gas-phase reaction YI → Y + I by PBE0-D3(BJ) → reactant Y-I distance to the leaving group 2.771 Å, total Wiberg-Mayer bond index to the leaving ligand 1.19, k$_{rel}$ (relaxed force constant) of the bond undergoing dissociation 136 N/m, Σq_Bader over the atoms of the leaving ligand, reactant state -0.68 e, electronic dissociation energy to unrelaxed fragments 385 kJ mol⁻¹